r²SCAN run on Ca-Ru-Ga compound Ca₄RuGa (No. 15) finished: per-atom electron population of the occupied Ru(4d) states = 8.0, band center ε_4d − EF of occupied Ru states = -1.74 eV, per-atom electron population of the occupied Ga(4s) states = 1.7, band center ε_4s − EF of occupied Ga states = -5.71 eV, per-atom electron population of the occupied Ga(4p) states = 3.7, band center ε_4p − EF of occupied Ga states = -1.05 eV
r2SCAN shifted to the HSE06 gap run on BaMgO₂ (barium magnesium oxide) (No. 129) finished: ordinary index no at 589 nm (E ⊥ c) = 1.88, n (E ∥ c, λ = 589 nm) = 1.93
HSE run on AgSn₂Se₄ (silver tin selenide) (No. 227) finished: calculated energy gap = 0.00 eV
r²SCAN run on Sc-Au-Zn compound Sc₂AuZn (No. 123) finished: N(EF) including spin-orbit coupling = 0.38 per eV per atom
r²SCAN run on Ca-Ag-In compound CaAgIn₄ (No. 63) finished: density of states at the Fermi level = 0.29 per eV per atom
r²SCAN run on Ag₃O (silver oxide) (No. 162) finished: heat of formation = -0.13 eV per atom
r²SCAN run on Pr₂O₂Se (No. 164) finished: CBM effective mass = 0.64 m₀
r2SCAN+U run on tavorite-type Fe(SO₄)(OH) (No. 15) finished: per-atom electron population of the occupied O(2p) states = 5.0, mean energy of the filled oxygen 2p states measured from the valence band edge = -3.05 eV